First-principles data

When a neutral Se-on-Ta antisite (Se_Ta) in TaNb2WSe8 (space group Pmm2) (48-atom cell) is calculated with r2SCAN+SOC, the mean density of states in a window of roughly ±0.4 eV centred on EF is 0.441 states/eV per atom.
When SrZnSn2 (space group P2_1/m) is calculated with r2SCAN, the length of lattice vector a is 4.990 angstrom, the unit-cell parameter b is 4.513 angstrom, the c-axis length is 10.01 angstrom and the conventional unit cell angle β is 104.1 °.
We ran r2SCAN+D3(BJ) on a Ge-on-Sb substitution (Ge_Sb) in SbSeCl (space group R-3m) (1 in 8) and found that its length of lattice vector a is 3.981 angstrom, its c-axis length is 36.45 angstrom, its average nearest-neighbor distance at the 6-coordinate dopant site is 2.622 angstrom and its volumetric strain based on volume per atom is -1.302 %.
We ran r2SCAN+rVV10 on an In-on-Bi substitution (In_Bi) (7-fold site) in β-BiNbO4 (1 in 4) and found that its substitutional energy is -0.80 eV.
When the (010) surface of K2SrZn2S4 (space group C2/m) (8.0 Å film) is calculated with r2SCAN+D3(BJ)-ATM, the electron affinity χ is 2.38 eV.
We ran PBEsol on MgCd3S3Se (space group Cm) and found that its CBM effective mass is 0.14 m_0.
When a (001) slab of CrGe2 (space group Pnma) (8.2 Å film) is calculated with HSE12, the net magnetization is 0.98 μB/atom.
When Re substituting for Zr in ZrO2 (space group P42/nmc) (1 in 16) is calculated with PBEsol, the total magnetization of the cell is 1 μ_B.
When a neutral Bi interstitial in BaOsBiO6 (space group P312) (27-atom cell) is calculated with HSE06, the mean density of states in a window of roughly ±0.4 eV centred on EF is 0.011 states/eV per atom, the total magnetization of the cell is 6 μ_B and the maximum site-projected spin moment is 1.376 μ_B.
We ran r2SCAN+D3(BJ) on Sn2Pt2S5Se3 (space group Pm) and found that its length of lattice vector a is 6.328 angstrom, its unit-cell parameter b is 3.661 angstrom and its c-axis length is 11.56 angstrom.
We ran optB88-vdW on a neutral Al vacancy (V_Al) (next to 5 Ni and 3 Ru) in RuNi2Al3 (space group P-3m1) (36-atom cell, from the pure elements) (remark: doubtful: it includes the strain energy of another functional's geometry) and found that its formation energy is 2.22 eV.
We ran SCAN+rVV10 on a (001) slab of Ag4Cu3 (space group I4/mmm) (12.6 Å film) and found that its work function Φ is 4.35 eV.
When a sheet of PdGeSe4 (space group P2/m) (2 layers) is calculated with HSE06+D3(BJ), the computed minimum direct energy gap is 1.026 eV.
We ran HSE03 on neutral interstitial C (C_i) in AgSn2 (space group I4/mmm) (27-atom cell) and found that its mean density of states in a window of roughly ±0.4 eV centred on EF is 0.363 states/eV per atom.
When a (110) slab of CaPtAl4 (space group Cmcm) (4.0 Å film) is calculated with HSE06, the work function Φ is 3.76 eV.
We ran LDA on a Ge-on-In substitution (Ge_In) in InAl2As3 (space group Cc) (1 in 8) (remark: doubtful: it includes the strain energy of another functional's geometry) and found that its substitutional energy is 1.17 eV.
When a (001) slab of YSc2Te4 (space group C2/m) (6.4 Å film) is calculated with HSE03, the work function Φ is 4.85 eV.
When a neutral Fe-on-Pt antisite (Fe_Pt) in FePt2Ni (space group P4/mmm) (32-atom cell) is calculated with PBEsol, the mean density of states in a window of roughly ±0.4 eV centred on EF is 0.867 states/eV per atom, the spin polarization around the Fermi energy is -50.12 %, the total magnetization of the cell is 40.11 μ_B and the maximum site-projected spin moment is 3.171 μ_B.
When a freestanding sheet of MgSnGe2O6 (space group R3) (3 layers) is calculated with HSE06 (remark: doubtful), the electron affinity χ is 2.53 eV.
As measured, SnS2 (P-3m1) has an ionisation energy of 6.44 eV (single crystal, 300 K, slight surface contamination, possible band bending, XPS). When a freestanding sheet of SnS2 (space group R-3m) (3 layers) is calculated with HSE06+D3, the ionization potential (IP) is 7.38 eV.
When B2AsP (space group P-4m2) is calculated with HSE06, the 50th-percentile optical transition energy is 6.984 eV and the ΔH_mix relative to BP (F-43m) and BAs (F-43m) is 16.23 meV/atom.
We ran PBEsol on a neutral Sn vacancy (14-fold site) in NbCo2Sn (space group Pmma) (32-atom cell) and found that its mean density of states in a window of roughly ±0.4 eV centred on EF is 0.815 states/eV per atom, its spin polarization around the Fermi energy is -11.52 %, its total magnetization of the cell is 7.783 μ_B and its maximum site-projected spin moment is 0.912 μ_B.
We ran r2SCAN+D3(BJ) on a (100) slab of ScPd5Ag2 (space group I4/mmm) (9.9 Å film) and found that its specific surface energy is 1.97 J m-2.
We ran LDA on Ca2NbN3 (space group C2/c) and found that its E_form is -1.76 eV atom⁻¹.